We ran HSE06 on r2SCAN geometries on an O atom (bonded to 2 In, 1 Ga and 1 Zn; 3.76 Å from the defect) at interstitial H (charge -1; as a hydroxyl; nearest metals Ga at 2.6 Å, Zn at 2.6 Å, Zn at 2.7 Å, In at 3.0 Å and Ga at 3.2 Å) in InGaZnO4 in the amorphous state (remark: such values missed their lab check; a learned potential made the glass; it may ionize in a larger cell; metals trap two of the electrons, and in HSE06 such forms are almost never as stable as charge +1; includes a lasting rearrangement of the glass) and found that its ¹⁷O quadrupole coupling C_Q (eQV_zz/h) is -2.94 MHz.